* KCo2Cr3S8 in C2/m: r²SCAN shifted to the HSE06 gap calculated offset of the absorption onset above the band gap 0.31 eV, photon energy hν at the 10 per micron onset of direct absorption 2.04 eV, 589 nm absorption coefficient due to k-conserving transitions 17 per μm, limiting efficiency of a 0.5-micrometre-thick solar cell based on the direct absorption spectrum 18.6 %
* Li4YNp3Se8 in R-3m: r²SCAN shifted to the HSE06 gap calculated offset of the absorption onset above the band gap 0.04 eV, photon energy hν at the 10 per micron onset of direct absorption 1.96 eV, 589 nm absorption coefficient due to k-conserving transitions 15 per μm, limiting efficiency of a 0.5-micrometre-thick solar cell based on the direct absorption spectrum 31.1 %
* K3CeSc3Se8 in R-3m: r²SCAN+rVV10 shifted to the HSE06 gap calculated offset of the absorption onset above the band gap 0.48 eV, photon energy hν at the 10 per micron onset of direct absorption 2.54 eV, 589 nm absorption coefficient due to k-conserving transitions 0.20 per μm, limiting efficiency of a 0.5-micrometre-thick solar cell based on the direct absorption spectrum 13.5 %
* Sr2Bi2O2Se3 in C2/m: r²SCAN shifted to the HSE06 gap + spin-orbit coupling calculated offset of the absorption onset above the band gap 0.05 eV, photon energy hν at the 10 per micron onset of direct absorption 1.95 eV, limiting efficiency of a 0.5-micrometre-thick solar cell based on the direct absorption spectrum 31.0 %
* C17H17ClN2O2 in Pc: r²SCAN+rVV10 shifted to the HSE06 gap calculated offset of the absorption onset above the band gap 0.04 eV, photon energy hν at the 10 per micron onset of direct absorption 3.08 eV, 589 nm absorption coefficient due to k-conserving transitions 0.00 per μm, limiting efficiency of a 0.5-micrometre-thick solar cell based on the direct absorption spectrum 3.4 %
* Na3AlP2 in Ibam: r²SCAN shifted to the HSE06 gap calculated offset of the absorption onset above the band gap 0.25 eV, photon energy hν at the 10 per micron onset of direct absorption 2.83 eV, 589 nm absorption coefficient due to k-conserving transitions 0.00 per μm, limiting efficiency of a 0.5-micrometre-thick solar cell based on the direct absorption spectrum 12.7 %
* CaMnTe2 in P-3m1: r²SCAN+rVV10 shifted to the HSE06 gap calculated offset of the absorption onset above the band gap 0.48 eV, photon energy hν at the 10 per micron onset of direct absorption 2.59 eV, 589 nm absorption coefficient due to k-conserving transitions 0.034 per μm, limiting efficiency of a 0.5-micrometre-thick solar cell based on the direct absorption spectrum 13.5 %
* Ba4FeRe2O12 in C2/m: r²SCAN+U shifted to the HSE06 gap calculated offset of the absorption onset above the band gap 0.17 eV, photon energy hν at the 10 per micron onset of direct absorption 1.47 eV, 589 nm absorption coefficient due to k-conserving transitions 1.5 per μm, limiting efficiency of a 0.5-micrometre-thick solar cell based on the direct absorption spectrum 23.3 %
* CsLiHgTe2 in I-4m2: r²SCAN+rVV10 shifted to the HSE06 gap calculated offset of the absorption onset above the band gap 0.06 eV, photon energy hν at the 10 per micron onset of direct absorption 2.43 eV, 589 nm absorption coefficient due to k-conserving transitions 5.5 per μm, limiting efficiency of a 0.5-micrometre-thick solar cell based on the direct absorption spectrum 29.5 %
* beta-Ba3Ge4 in P42/mnm: r²SCAN shifted to the HSE06 gap calculated offset of the absorption onset above the band gap 0.22 eV, photon energy hν at the 10 per micron onset of direct absorption 0.69 eV, 589 nm absorption coefficient due to k-conserving transitions 44 per μm, limiting efficiency of a 0.5-micrometre-thick solar cell based on the direct absorption spectrum 5.7 %
* PtAu2F8 in P-1: r²SCAN+rVV10 shifted to the HSE06 gap calculated offset of the absorption onset above the band gap 0.06 eV, photon energy hν at the 10 per micron onset of direct absorption 1.51 eV, 589 nm absorption coefficient due to k-conserving transitions 18 per μm, limiting efficiency of a 0.5-micrometre-thick solar cell based on the direct absorption spectrum 31.3 %
* FeN in Pmmn: r²SCAN shifted to the HSE06 gap calculated offset of the absorption onset above the band gap 0.26 eV, photon energy hν at the 10 per micron onset of direct absorption 2.12 eV, limiting efficiency of a 0.5-micrometre-thick solar cell based on the direct absorption spectrum 18.4 %
* Ba2Sr2Sb2S in I4/mmm: r²SCAN+rVV10 shifted to the HSE06 gap calculated offset of the absorption onset above the band gap 0.13 eV, photon energy hν at the 10 per micron onset of direct absorption 2.06 eV, 589 nm absorption coefficient due to k-conserving transitions 13 per μm, limiting efficiency of a 0.5-micrometre-thick solar cell based on the direct absorption spectrum 28.2 %
* NaCuF5 in C2/c: r²SCAN shifted to the HSE06 gap calculated offset of the absorption onset above the band gap 0.09 eV, photon energy hν at the 10 per micron onset of direct absorption 2.50 eV, 589 nm absorption coefficient due to k-conserving transitions 0.00 per μm, limiting efficiency of a 0.5-micrometre-thick solar cell based on the direct absorption spectrum 12.0 %
* Bi4FeS7 in C2/m: r²SCAN shifted to the HSE06 gap calculated offset of the absorption onset above the band gap 0.28 eV, photon energy hν at the 10 per micron onset of direct absorption 2.71 eV, 589 nm absorption coefficient due to k-conserving transitions 1.6 per μm, limiting efficiency of a 0.5-micrometre-thick solar cell based on the direct absorption spectrum 18.9 %
* Tl2IrBr2F4 in C2/m: r²SCAN+rVV10 shifted to the HSE06 gap calculated offset of the absorption onset above the band gap 0.14 eV, photon energy hν at the 10 per micron onset of direct absorption 4.17 eV, 589 nm absorption coefficient due to k-conserving transitions 3.5 per μm, limiting efficiency of a 0.5-micrometre-thick solar cell based on the direct absorption spectrum 21.7 %
* Cu2SiS3 in Fdd2: r²SCAN shifted to the HSE06 gap calculated offset of the absorption onset above the band gap 0.26 eV, photon energy hν at the 10 per micron onset of direct absorption 3.07 eV, 589 nm absorption coefficient due to k-conserving transitions 0.00 per μm, limiting efficiency of a 0.5-micrometre-thick solar cell based on the direct absorption spectrum 14.0 %
* double perovskite Sr2MnMoO6 in P2_1/c: r²SCAN+U shifted to the HSE06 gap calculated offset of the absorption onset above the band gap 0.22 eV, photon energy hν at the 10 per micron onset of direct absorption 2.51 eV, 589 nm absorption coefficient due to k-conserving transitions 0.00 per μm, limiting efficiency of a 0.5-micrometre-thick solar cell based on the direct absorption spectrum 13.1 %
* KPb2TiBr8 in P-1: r²SCAN+U+rVV10 shifted to the HSE06 gap calculated offset of the absorption onset above the band gap 0.22 eV, photon energy hν at the 10 per micron onset of direct absorption 4.03 eV, 589 nm absorption coefficient due to k-conserving transitions 0.00 per μm, limiting efficiency of a 0.5-micrometre-thick solar cell based on the direct absorption spectrum 4.1 %
* K3Ca2UTe6 in C2/m: r²SCAN+rVV10 shifted to the HSE06 gap calculated offset of the absorption onset above the band gap 0.06 eV, photon energy hν at the 10 per micron onset of direct absorption 1.77 eV, 589 nm absorption coefficient due to k-conserving transitions 9.7 per μm, limiting efficiency of a 0.5-micrometre-thick solar cell based on the direct absorption spectrum 28.5 %
* AgCuCdSiTe4 in I-4: r²SCAN+rVV10 shifted to the HSE06 gap calculated offset of the absorption onset above the band gap 0.06 eV, photon energy hν at the 10 per micron onset of direct absorption 2.03 eV, 589 nm absorption coefficient due to k-conserving transitions 12 per μm, limiting efficiency of a 0.5-micrometre-thick solar cell based on the direct absorption spectrum 30.9 %
* ordered AlAs0.5P0.5 in I-42d: r²SCAN shifted to the HSE06 gap calculated offset of the absorption onset above the band gap 1.42 eV, photon energy hν at the 10 per micron onset of direct absorption 4.03 eV, 589 nm absorption coefficient due to k-conserving transitions 0.00 per μm, limiting efficiency of a 0.5-micrometre-thick solar cell based on the direct absorption spectrum 0.9 %
* FeCrO2Cl2 in Pmm2: r²SCAN+U+rVV10 shifted to the HSE06 gap calculated offset of the absorption onset above the band gap 0.58 eV, photon energy hν at the 10 per micron onset of direct absorption 3.63 eV, 589 nm absorption coefficient due to k-conserving transitions 0.00 per μm, limiting efficiency of a 0.5-micrometre-thick solar cell based on the direct absorption spectrum 3.7 %
* C12H11NO6 in P-1: r²SCAN+rVV10 shifted to the HSE06 gap calculated offset of the absorption onset above the band gap 0.00 eV, photon energy hν at the 10 per micron onset of direct absorption 3.17 eV, 589 nm absorption coefficient due to k-conserving transitions 0.00 per μm, limiting efficiency of a 0.5-micrometre-thick solar cell based on the direct absorption spectrum 3.1 %